DFT results

CH3CH2OH* dissociation to CH2CH2OH* + H* on PF3/Mo(110) with 3.6 PF3 species/nm², in-plane cell area 1.12 nm²
functional: optB88-vdW//rev-vdW-DF2
remark: the same calculation in rev-vdW-DF2 missed its lab check on clean surfaces' barriers; any barrier to entering the layer is left out
apparent activation energy relative to the gas-phase reactant: -0.63 eV